Q: What does r²SCAN give for interfacial Ga in Mo(110)/bcc Ta(110) matched in a coincidence cell (Mo site, d = 1.3 Å from interface, 0.63 nm²/solute atom, surface cells 9:8, twist θ = 19.5°, ε(Ta) = 1.1% and 1.1%) (remark: not checked against measurements; an idealized interface, with no sites tried inside the Ta; an atom of the conductor has entered the other material)?
A: The segregation energy relative to a substitutional site in bulk Mo (negative = favorable segregation) is 0.06 eV.

Q: What does LAK on r2SCAN geometries give for an O atom (bonded to 1 In, 1 Ga and 1 Zn at 1.84 to 2.12 Å) in amorphous InGaZnO_x (In/Ga/Zn molar ratio 3/1/1) (sample 6, generated by quenching, no defect introduced) (remark: such values missed their lab check; a learned potential made the glass)?
A: The ¹⁷O quadrupolar coupling constant C_Q is 4.36 MHz.

Task: estimate the r²SCAN result for P on Si's site in Si2N2O [Cmc21] (net spin 0 μB at charge -1 and 1 μB at charge -2) (remark: it has rearranged away from the named sites; one charge is never the lowest (negative U); such barriers missed their lab check, and real ones can be far lower).
Answer: classical barrier for electron capture at charge state -1 (configuration-coordinate diagram) 0.66 eV

Q: What does r2SCAN+rVV10 give for Pca2₁ Hf0.5Zr0.5O2 with Zn on 3.12% and W on 3.12% of the cation sites (zero stress, single Hf15Zr15ZnWO64 SQS cell, homogeneous polarization switching with polar and spacer layers interchanged)?
A: The mean anion displacement relative to the cations is 0.560 Å and the mean effective charge of an anion over its switching displacement is -1.97 e.

Task: estimate the HSE result for a threefold-coordinated Ga with a dangling bond, bonded to two As and one O, near the interface of Al2O3 on the cation-terminated In0.5Ga0.5As(001) surface (0.5 Å into the In0.5Ga0.5As from interface 1, the upper cation-terminated (001) face of In0.5Ga0.5As against Al2O3, total charge 0, reaction: Ga-H + H2O → Ga-OH + H2) (remark: one path at one site in one model; the products have a lower arrangement; not checked against measurements).
Answer: E_final − [E(isolated neutral passivated site) + E(H2O, gas)] -0.07 eV

Q: What does GGA-PBEsol give for Ge grain-boundary diffusion in fcc Au along the Σ5 (310)[001] symmetric tilt boundary (remark: the same calculation in r2SCAN missed its lab check)?
A: The minimum activation energy over directions, referenced to bulk diffusion is -0.26 eV and the activation energy of the triple product sδD_gb minus that of bulk diffusion (easiest direction) is -0.81 eV.

Q: What does PBEsol on HSE06 geometries give for an Ag_Si center in Si (charge +1, spin 1, about Cs symmetry, nucleus: Si with 3 Si at 2.33 to 2.36 Å and 1 Ag at 2.47 Å, 4.12 Å from the atom with the most spin, mean of 2 alike) (remark: the ground state is unsure)?
A: The Voronoi atomic spin population ρ is 0.208 electrons.

Q: What does r²SCAN give for a Cu_i center in tetragonal rutile O2Sn (q = +2, 1 unpaired spin)?
A: The Cu self-force constant along the softest principal axis is 4.9 eV/Å², the Cu self-force constant in the principal direction of intermediate stiffness is 11.6 eV/Å² and the on-site spring constant k_max of copper in the direction of greatest stiffness is 36.0 eV/Å².